Simulation summary

Crystal  Symmetry  Theory  Result
Li<sub>5</sub>Mn<sub>3</sub>O<sub>8</sub>  P1, triclinic  r2SCAN+U shifted to the HSE06 gap  refractive index at long wavelengths 2.17; electronic permittivity 4.70; refractive index at 589 nm 2.26; birefringence at long wavelengths 0.190; birefringence at 589 nm 0.216; onset of direct absorption at 1 per μm 2.88 eV
C12H14AgN3O3S  Pc, #7  r2SCAN+rVV10 shifted to the HSE06 gap  refractive index at long wavelengths 1.82; electronic permittivity 3.30; refractive index at 589 nm 1.88; birefringence at long wavelengths 0.340; birefringence at 589 nm 0.386; Abbe number 11
SrAl2(PO4)2F2  P212121  r2SCAN shifted to the HSE06 gap  refractive index at long wavelengths 1.58; electronic permittivity 2.51; refractive index at 589 nm 1.59; birefringence at long wavelengths 0.025; birefringence at 589 nm 0.025; Abbe number 94
Lu<sub>11</sub>O<sub>24</sub>Y<sub>5</sub>  C2, monoclinic  r2SCAN shifted to the HSE06 gap  refractive index at long wavelengths 1.92; electronic permittivity 3.67; refractive index at 589 nm 1.94; birefringence at long wavelengths 0.001; birefringence at 589 nm 0.001; Abbe number 48
C<sub>6</sub>H<sub>4</sub>N<sub>10</sub>S<sub>2</sub>Zn  C2/c, monoclinic  r2SCAN+rVV10 shifted to the HSE06 gap  refractive index at long wavelengths 1.88; electronic permittivity 3.54; refractive index at 589 nm 1.97; birefringence at long wavelengths 0.379; birefringence at 589 nm 0.373; onset of direct absorption at 1 per μm 2.62 eV
AsCrO<sub>5</sub>  P2<sub>1</sub>/c, monoclinic  r2SCAN+U+rVV10 shifted to the HSE06 gap  refractive index at long wavelengths 2.13; electronic permittivity 4.54; refractive index at 589 nm 2.22; birefringence at long wavelengths 0.075; birefringence at 589 nm 0.061; Abbe number 16
EuF<sub>6</sub>Fr<sub>2</sub>Tl  Fm-3m, cubic  r2SCAN shifted to the HSE06 gap  refractive index at long wavelengths 1.59; electronic permittivity 2.54; refractive index at 589 nm 1.62; Abbe number 22; onset of direct absorption at 1 per μm 3.23 eV; theoretical onset above band gap 0.07 eV
K<sub>2</sub>Po<sub>4</sub>RaSn  I-42m, tetragonal  r2SCAN shifted to the HSE06 gap with spin–orbit coupling  refractive index at long wavelengths 2.94; electronic permittivity 8.67; refractive index at 589 nm 2.24; birefringence at long wavelengths 0.028; birefringence at 589 nm 0.121; onset of direct absorption at 1 per μm 1.09 eV
LaO<sub>3</sub>PdRb  C2/m, monoclinic  r2SCAN shifted to the HSE06 gap  refractive index at long wavelengths 2.14; electronic permittivity 4.58; refractive index at 589 nm 2.24; birefringence at long wavelengths 0.279; birefringence at 589 nm 0.376; onset of direct absorption at 1 per μm 3.27 eV
Cl<sub>4</sub>CsHgK  P2<sub>1</sub>/m, monoclinic  r2SCAN+rVV10 shifted to the HSE06 gap  refractive index at long wavelengths 1.70; electronic permittivity 2.89; refractive index at 589 nm 1.73; birefringence at long wavelengths 0.034; birefringence at 589 nm 0.034; Abbe number 28
GeSi2As3  C2/m  r2SCAN+rVV10 shifted to the HSE06 gap  refractive index at long wavelengths 3.28; electronic permittivity 10.8; refractive index at 589 nm 3.82; birefringence at long wavelengths 0.166; birefringence at 589 nm 0.112; onset of direct absorption at 1 per μm 1.70 eV
AgBaH<sub>4</sub>Na  P3m1, trigonal  r2SCAN shifted to the HSE06 gap  refractive index at long wavelengths 2.10; electronic permittivity 4.41; refractive index at 589 nm 2.23; birefringence at long wavelengths 0.011; birefringence at 589 nm 0.027; Abbe number 11